Task: estimate the MS1 result for tetragonal Pb4STe2Se (I4/mmm).
Answer: effective mass of electrons 0.16 m0

Task: estimate the HSE06 result for a (110) slab of orthorhombic YSO (Cmce) (5.1 Å thick layer).
Answer: calculated Eg^dir 3.356 eV